Computed values

magnesium boron nitride (Mg$_{3}$BN$_{3}$) (#123), substitutional sodium on the magnesium site (5-fold site), sublattice concentration 1/24 by HSE => computed widest gap near the Fermi level 1.185 eV, computed gap between filled and empty levels 0.000 eV, largest spin moment on one atom 0.234 μB